Computed values

| Compound | Symmetry | System | Functional | Result |
|---|---|---|---|---|
| ZrRu2Si2 | I4/mmm | - | DFT (PBEsol) | elastic constant C33 314.0 GPa; elastic constant C44 73.69 GPa; Poisson's ratio (Hill average) 0.318; longitudinal speed of sound in a polycrystal 6.452 km/s; transverse speed of sound in a polycrystal 3.333 km/s; elastic Debye temperature 447.4 K |
| TiMnCo4Sn2 | P4/mmm | 1 + 1 superlattice | DFT (PBEsol) | density of states within about 0.4 eV of the Fermi level 0.518 states/eV per atom; spin polarisation near the Fermi level 26.04 %; largest spin moment on one atom 3.299 μB |
| MnFeB | P4/nbm | 2 + 2 superlattice | DFT (r2SCAN) | density of states within about 0.4 eV of the Fermi level 0.764 states/eV per atom; spin polarisation near the Fermi level 15.35 %; largest spin moment on one atom 2.203 μB |
| V6GaNi | Pm-3 | 1 + 1 superlattice | DFT (r2SCAN) | formation energy -0.19 eV per atom |